Ir2PbB2 [I4/mmm] by OFR2 (remark: doubtful) → DOS near E_F (about ±0.2 eV) 0.505 states/eV per atom